DFT results

Formula	Space group	Theory	Heat of formation [eV/atom]
Cs3K3As2 (cesium potassium arsenide)	R-3m, #166	HSE06	-0.2
Cu2HfZr2S8	C2/m	PET-OMat-S (machine-learned potential)	-1.1